First-principles data

| compound | system | method | remark | energy of the reaction-path starting point relative to the neutral dangling bond and H₂O at infinite separation [eV] | relative energy of the final state (zero: separated neutral dangling bond and H₂O gas molecule) [eV] |
|---|---|---|---|---|---|
| C3≡Si• dangling bond near the SiO₂/4H-SiC polar-face interfaces, model 3 | 0.6 Å into the 4H-SiC from interface 1, the Si face, (0001), of 4H-SiC against SiO2, total charge 0, reaction: Si• + H2O → Si-OH + H | HISS | one path at one site in one model; the released atom ends up bonded, not free; not checked against measurements | -0.08 | -2.68 |